DFT results

[HSE06] Zr2W2C3 [#166], (11-20) slab, 6.3 Å film: electron work function = 3.31 eV
[PBEsol] Co5Ag3 [#44], (100) slab, 3.9 Å film: electron work function = 4.39 eV
[PBEsol] Nb4V2C3, thin film exposing the (10-10) face, about 9 Å thick ({11-20} on the underlying hexagonal axes), with Ta for the outermost Nb: electron work function = 3.63 eV
[HISS] Lu2Au2In [#127], (100) slab, 3.9 Å film: electron work function = 3.70 eV
[PBEsol] Pt3In8Ga [#221], (111) slab, 3.7 Å film: electron work function = 4.14 eV
[r2SCAN] TiCo3 [#139], (100) slab, 5.3 Å film (remark: doubtful): electron work function = 4.24 eV
[HSE06] Pt3Sn [#194], (10-10) slab, 9.8 Å film (remark: doubtful): electron work function = 4.61 eV
[HISS] PtCuAl, thin film exposing the (110) face, about 8 Å thick: electron work function = 4.46 eV